Computed values

Within SCAN, MgGeTi₂O₆ (space group R3) is found to have a hole mass (harmonic mean over directions) of 3.981 m_e.

A sheet of InGaS2 (space group R3m) (1 layer) was studied in PBE+D3(BJ), where its hole mass (harmonic mean over directions) equals 3.889 m_e.